formula	case	method	remark	quadrupole interaction constant C_Q of the ⁷¹Ga nucleus [MHz]
amorphous Ga2O3	Ga atom (bonded to 4 O; 3.97 Å from the defect) at interstitial H (charge -1; as a hydroxyl; nearest metals Ga at 2.4 Å, Ga at 2.6 Å, Ga at 3.0 Å, Ga at 3.4 Å and Ga at 3.4 Å)	LAK on r2SCAN geometries	such values missed their lab check; a learned potential made the glass; metals trap two of the electrons; includes a lasting rearrangement of the glass	-9.5
amorphous indium gallium zinc oxide with an atomic ratio of In:Ga:Zn = 1:4:1	Ga atom (bonded to 4 O; 3.90 Å from the defect) at interstitial H (charge -1; as a hydroxyl; nearest metals Ga at 2.5 Å, Ga at 2.6 Å, In at 2.8 Å, Ga at 2.8 Å and Ga at 3.6 Å)	LAK on r2SCAN geometries	such values missed their lab check; a learned potential made the glass; metals trap two of the electrons, and in HSE06 such forms are almost never as stable as charge +1	20.3